Computed values

crystal, system, functional, remark, result
amorphous-phase Hf2Si2O5N2, "reaction Hf-O + HBr → Hf-Br + H-O of one molecule with one Hf-O bond, at one 2.02 Å bond picked for a low transition state, with the attacked Hf bonded to 3 O and 2 N, and the leaving O to 1 Si and 1 Hf at an angle of 104° to the bond", PBE0-D3(BJ) on r2SCAN+rVV10 geometries, a learned potential made the glass, "computed gap of the cell at Γ (before the molecule comes) 4.96 eV; computed gap of the cell at Γ (with the molecule beside it, before it reacts) 4.98 eV"
"H-containing amorphous SiOCN (11 at.% H, simulated as Si40O40N18C10H14)", "reaction Si-C + H2S → Si-SH + H-C of one molecule with one Si-C bond, at one 2.03 Å bond picked for a low transition state, with the attacked Si bonded to 1 O, 1 N and 2 C, and the leaving C to 4 Si at angles of 99°, 115° and 116° to the bond", PBE0-D3(BJ) on r2SCAN+rVV10 geometries, the glass is a bond-switching model, "computed gap of the cell at Γ (before the molecule comes) 6.04 eV; computed gap of the cell at Γ (with the molecule beside it, before it reacts) 6.04 eV; computed gap of the cell at Γ (in the product) 5.66 eV"
amorphous-phase GeS2, "reaction Ge-S + HCl → Ge-Cl + H-S of one molecule with one Ge-S bond, at one 2.27 Å bond picked as typical, with the attacked Ge bonded to 4 S, and the leaving S to 2 Ge at an angle of 82° to the bond", PBE0-D3(BJ) on r2SCAN+rVV10 geometries, a learned potential made the glass, "computed gap of the cell at Γ (before the molecule comes) 3.00 eV; computed gap of the cell at Γ (with the molecule beside it, before it reacts) 3.04 eV; computed gap of the cell at Γ (in the product) 2.98 eV"
Si32P4O74 model of phosphosilicate glass with one phosphorus atom per eight silicon atoms, "reaction P=O + H2 → P(H)-OH of one molecule with one P=O bond, at one 1.45 Å bond picked as typical, with the attacked P bonded to O at 1.45, O at 1.55, O at 1.58 and O at 1.58 Å, and the double bond's O to 1 P", PBE0-D3(BJ) on r2SCAN+rVV10 geometries, the glass is a bond-switching model, "computed gap of the cell at Γ (before the molecule comes) 7.51 eV; computed gap of the cell at Γ (with the molecule beside it, before it reacts) 7.56 eV; computed gap of the cell at Γ (at the transition state) 6.21 eV; computed gap of the cell at Γ (in the product) 7.48 eV"
OSG (SiCOH) with one methyl group per three Si atoms (modeled as Si30C10O55H30), "reaction Si-O + CH3OH → Si-OCH3 + H-O of one molecule with one Si-O bond, at one 1.62 Å bond picked for a low transition state, with the attacked Si bonded to 4 O, and the leaving O to 2 Si at an angle of 122° to the bond", PBE0-D3(BJ) on r2SCAN+rVV10 geometries, the glass is a bond-switching model; a higher saddle may lie on the way, computed gap of the cell at Γ (at the transition state) 8.08 eV
amorphous Si2N2O, "reaction Si-N + HCl → Si-Cl + H-N of one molecule with one Si-N bond, at one 1.73 Å bond picked for a low transition state, with the attacked Si bonded to 1 O and 3 N, and the leaving N to 3 Si at angles of 93° and 156° to the bond", PBE0-D3(BJ) on r2SCAN+rVV10 geometries, a learned potential made the glass, "computed gap of the cell at Γ (before the molecule comes) 4.96 eV; computed gap of the cell at Γ (with the molecule beside it, before it reacts) 4.94 eV"
amorphous-phase LaAlO3, "reaction Al-O + CH3OH → Al-OCH3 + H-O of one molecule with one Al-O bond, at one 1.81 Å bond picked as typical, with the attacked Al bonded to 4 O, and the leaving O to 2 Al and 2 La at angles of 94°, 97° and 158° to the bond", r2SCAN+rVV10, a learned potential made the glass; the attacked bond doesn't fully break, computed gap of the cell at Γ (at the transition state) 4.16 eV; computed gap of the cell at Γ (in the product) 4.16 eV
amorphous InGaZnO4, "reaction In-O + H2 → In-H + H-O of one molecule with one In-O bond, at one 2.19 Å bond picked as typical, with the attacked In bonded to 6 O, and the leaving O to 4 In at angles of 108°, 112° and 139° to the bond", PBE0-D3(BJ) on r2SCAN+rVV10 geometries, a learned potential made the glass; reducing the cations instead may be far more favourable, computed gap of the cell at Γ (at the transition state) 3.19 eV; computed gap of the cell at Γ (in the product) 3.49 eV
amorphous-phase WO3, "reaction W-O + H2 → W-H + H-O of one molecule with one W-O bond, at one 2.02 Å bond picked as typical, with the attacked W bonded to 5 O, and the leaving O to 2 W at an angle of 170° to the bond", r2SCAN+rVV10, "a learned potential made the glass; its cells are open ones, with large voids", "computed gap of the cell at Γ (before the molecule comes) 2.59 eV; computed gap of the cell at Γ (with the molecule beside it, before it reacts) 2.60 eV"
Si-rich a-SiN:H with 13 at.% H (Si52N56H16 model), "reaction Si-H + NH3 → Si-NH2 + H2 of one molecule with one Si-H bond, at one 1.48 Å bond picked for a low transition state, with the attacked Si bonded to 1 H and 3 N, and the leaving H to 1 Si", PBE0-D3(BJ) on r2SCAN+rVV10 geometries, the glass is a bond-switching model; a higher saddle may lie on the way, computed gap of the cell at Γ (at the transition state) 4.10 eV
amorphous-phase CaMgSi2O6, "reaction Ca-O + HF → Ca-F + H-O of one molecule with one Ca-O bond, at one 2.31 Å bond picked for a low transition state, with the attacked Ca bonded to 6 O, and the leaving O to 1 Si and 2 Ca at angles of 108° and 132° to the bond", r2SCAN+rVV10, a learned potential made the glass, computed gap of the cell at Γ (before the molecule comes) 4.42 eV
"amorphous SiO2 of ordinary density, built by bond switching", "reaction Si-O + HBr → Si-Br + H-O of one molecule with one Si-O bond, at one 1.61 Å bond picked as typical, with the attacked Si bonded to 4 O, and the leaving O to 2 Si at an angle of 146° to the bond", r2SCAN+rVV10, the glass is a bond-switching model, "computed gap of the cell at Γ (before the molecule comes) 6.28 eV; computed gap of the cell at Γ (with the molecule beside it, before it reacts) 5.08 eV"
amorphous-phase Al3O3N, "reaction Al-O + HCl → Al-Cl + H-O of one molecule with one Al-O bond, at one 1.81 Å bond picked for a low transition state, with the attacked Al bonded to 4 O and 1 N, and the leaving O to 3 Al at angles of 102° and 130° to the bond", PBE0-D3(BJ) on r2SCAN+rVV10 geometries, a learned potential made the glass; the molecule falls apart with no barrier; the attacked bond doesn't fully break, computed gap of the cell at Γ (in the product) 5.41 eV
"H-containing amorphous SiBCN (8 at.% H, simulated as Si28B24N54C8H10)", "reaction Si-N + HBr → Si-Br + H-N of one molecule with one Si-N bond, at one 1.78 Å bond picked for a low transition state, with the attacked Si bonded to 3 N and 1 C, and the leaving N to 3 Si at angles of 107° and 119° to the bond", PBE0-D3(BJ) on r2SCAN+rVV10 geometries, the glass is a bond-switching model; this glass's gap and easiest reactions may be those of defects, computed gap of the cell at Γ (before the molecule comes) 4.09 eV
amorphous-phase La2Hf2O7, "reaction La-O + HCl → La-Cl + H-O of one molecule with one La-O bond, at one 2.55 Å bond picked as typical, with the attacked La bonded to 8 O, and the leaving O to 2 Hf and 2 La at angles of 95°, 99° and 129° to the bond", PBE0-D3(BJ) on r2SCAN+rVV10 geometries, a learned potential made the glass; the molecule falls apart with no barrier; the attacked bond doesn't fully break, computed gap of the cell at Γ (in the product) 5.98 eV
amorphous Nb2O5, "reaction Nb-O + H2 → Nb-H + H-O of one molecule with one Nb-O bond, at one 1.86 Å bond picked as typical, with the attacked Nb bonded to 6 O, and the leaving O to 2 Nb at an angle of 145° to the bond", PBE0-D3(BJ) on r2SCAN+rVV10 geometries, a learned potential made the glass; reducing the cations instead may be far more favourable; the attacked bond doesn't fully break, computed gap of the cell at Γ (at the transition state) 4.79 eV; computed gap of the cell at Γ (in the product) 4.59 eV